Simulation summary

According to ωB97M-V/C-PCM//B3LYP-D4, the cleavage of the Si–Si bond in the Si cluster model SiF<sub>3</sub>-Si(OH)<sub>3</sub> by HF in water (3 extra explicit H2O, [etchant] = 1 M, associative pathway) (remark: this method missed its lab check; in ωB97M-V/SMD it lies below a neighboring minimum, so is no barrier from that side) has a Gibbs energy ΔG of transition state 3 (hydrogen transfer step) with respect to infinitely separated reactants at 25 °C of 68.3 kJ mol⁻¹.

According to RPBE on r²SCAN geometries, vacancy-mediated migration of gallium in hexagonal ZrB<sub>2</sub> (P6/mmm) (substitutional on the Zr site, paired with V_Zr) (remark: the same calculation in r2SCAN missed its lab check; may not be converged with the cell's size) has a Q at fixed vacancy concentration of 4.20 eV.